Mn₂Al₂Ge in P-3m1, trigonal | HSE06 (remark: doubtful; without LO-TO splitting) | highest optical phonon frequency at Γ: 319 cm^-1
Bi₂Sb₂SSeTe₄ in Cm, monoclinic | MACE-MPA-0+D3(BJ) (machine-learned potential) (remark: without LO-TO splitting) | highest optical phonon frequency at Γ: 211 cm^-1
ordered Cd₀.₅Hg₀.₅Se in R3m, rhombohedral | r2SCAN (remark: without LO-TO splitting) | highest optical phonon frequency at Γ: 186 cm^-1
NiCoO₂ in R-3m, rhombohedral, +3.6% biaxial strain in the (0001) plane | MACE-MPA-0 (machine-learned potential) (remark: without LO-TO splitting) | highest optical phonon frequency at Γ: 598 cm^-1